DFT results

formula	system	method	remark	log10 k_f(200 °C) in s⁻¹	log10 k_f(300 °C) in s⁻¹	log10 k_f(400 °C) in s⁻¹	base-10 logarithm of the per-site reverse rate constant in s⁻¹ at 300 °C and unit coverages
splitting of Rh(CO)3* into co-products Rh(CO)2* and CO* on the (111) face of rhodium	-	harmonic transition-state theory on optB88-vdW//rev-vdW-DF2	the same calculation in rev-vdW-DF2 missed its lab check on barriers	10.9	11.3	11.6	9.8
reaction Ru(hfac)(CO)* → Ru(hfac)* + CO* on Ru(0001)	hfac: hexafluoroacetylacetonate	harmonic transition-state theory on RPBE//rev-vdW-DF2	-	6.7	7.7	8.3	8.8
loss of one H atom from adsorbed CH3C to the Mo(111) surface, leaving CH2C* and H*	-	harmonic transition-state theory on r2SCAN+rVV10//rev-vdW-DF2	the same calculation in rev-vdW-DF2 missed its lab check on barriers	10.3	10.7	11.0	6.6